HfO2 with a vacant 4-coordinated lattice site at Δμ(O) = −2 eV was studied in VASP (PBEsol, Makov-Payne), where its first-electron thermal trap depth below the CBM equals 1.83 eV, its E_relax for the first trapped electron equals 1.11 eV, its optical ionisation energy of the first captured electron equals 2.94 eV and its EB equals 0.000 eV.